{"formula": "IrO2", "case": "sheet", "xc": "r2SCAN+SOC", "work function φ [eV]": 6.59}
{"formula": "Sr3Hf2ZrO9", "sg": "P4/mmm", "xc": "SCAN", "remark": "doubtful", "harmonic mean of the directional hole effective masses [m_0]": 1.263}
{"formula": "W2MoS9", "sg": "Cmmm", "case": "1.5 GPa", "xc": "DFT-PBE", "cell length a [Å]": 9.047, "unit cell dimension b [Å]": 15.66, "c lattice constant [Å]": 4.648, "volumetric mass density [g/cm^3]": 3.792, "nearest-neighbor distance averaged over all atoms [Å]": 2.330, "min. S–1NN distance [Å]": 2.324}
{"formula": "GeSi2", "sg": "Cm", "case": "uniaxial [010] strain of -2%", "xc": "DFT-PBEsol", "cell length a [Å]": 20.33, "unit cell dimension b [Å]": 3.817, "c lattice constant [Å]": 6.774, "volumetric mass density [g/cm^3]": 3.459, "nearest-neighbor distance averaged over all atoms [Å]": 2.362, "min. Ge–1NN distance [Å]": 2.370}